formula  symmetry  case  method  remark  result
isolated Ir adatom on Ir(111) with 0.25 ML of Ti substituted into the surface layer  -  -  GGA-PBEsol  not checked against measurements; the added element's arrangement is assumed  E_a for hopping along the fast-diffusion direction 0.428 eV
SiO2  P3121  α-quartz structure, in tension along [2-1-13], other stresses relaxed  r²SCAN  the indices depend on the axes' setting, which may be turned 180° about c from the usual one  minimum eigenvalue of the acoustic tensor at 30% tensile strain 25.9 GPa
amorphous Ga-Zn oxide (Ga:Zn = 2:1)  -  Ga atom (bonded to 4 O; 3.63 Å from the defect) at an O vacancy holding one H (charge -1; as H on metal; the missing O was bonded to 2 Ga and 1 Zn; nearest metals Ga at 1.4 Å, Zn at 1.5 Å, Ga at 2.1 Å, Zn at 3.1 Å and Ga at 3.3 Å)  LAK on r2SCAN geometries  such values missed their lab check; a learned potential made the glass; metals trap two of the electrons, and in HSE06 such forms are almost never as stable as charge +1; the sign means little, as η is near 1  C_Q (e²qQ/h) of ⁷¹Ga 18.9 MHz
gaseous CoCl2(AsH3)  -  -  ωB97M-V//PBE0-D3(BJ)  -  electronic ground-state spin multiplicity 4
(32-53) twin boundary in WC-type TaN  -  -  r²SCAN  a lower structure may exist  shortest N-N distance 2.72 Å; d_min(N-Ta) 1.96 Å; shortest Ta-Ta distance 2.70 Å
amorphous Ga2O3  -  Ga atom (neighbours O at 1.82, 1.85, 1.86 and 1.91 Å; nearest metal Ga at 3.01 Å; 4.0 Å from the defect) at an O vacancy holding one H (charge 0; as H on metal; the missing O was bonded to 3 Ga; nearest metals Ga at 1.8 Å, Ga at 2.0 Å, Ga at 2.6 Å, Ga at 2.7 Å and Ga at 3.0 Å)  r²SCAN  not checked against measurements; a learned potential made the glass; it may ionize in a larger cell; this method's Ga and In couplings were 30 to 70% too small in two measured radicals; the isotropic part lacks core polarization; this form is never the stable one in HSE06  isotropic average Tr(A)/3 of the ⁶⁹Ga hyperfine tensor 134 MHz; smallest-magnitude principal value of the ⁶⁹Ga hyperfine tensor 132 MHz; ⁶⁹Ga HFC tensor principal value of intermediate magnitude 133 MHz; largest-magnitude principal component of the gallium-69 hyperfine interaction 136 MHz
monoclinic HfO₂  #14  Ti interstitial, net spin 1 μB at charge +1 and 0 μB at charge 0  HISS  the spin is unsure; such barriers missed their lab check, and real ones can be far lower  classical barrier for electron capture at charge state +1 (configuration-coordinate diagram) 0.01 eV; Marcus electron-capture barrier, q = +1 0.01 eV
amorphous Si₃N₄ surface with 4.3 NH₂ nm⁻² and 4.3 NH nm⁻²  -  reaction Ru(dmbd)(CO)3 → RuC9H10O3(NH2)* (in which the surface's Si-N bond parts, with what it took from the surface in brackets; Ru(dmbd)(CO)3 = tricarbonyl(2,3-dimethylbutadiene)ruthenium) at a full inhibitor layer of acetic acid (bound by AcOH + NH2* → C2H3O2* + NH3; 4.3 per nm²), less one molecule per cell,, 1.16 nm² cell  rev-vdW-DF2//r2SCAN+rVV10  not checked against measurements; an unconfirmed saddle; its edge-sharing tetrahedra may be unusually reactive; one patch of a glass that a learned potential made; the slab has a lower form  E_TS relative to the separated reactants 1.02 eV; activation barrier relative to the adsorbed state 1.71 eV; inhibitor-induced shift in transition-state energy (inhibited minus uninhibited surface, each at its best site) 0.02 eV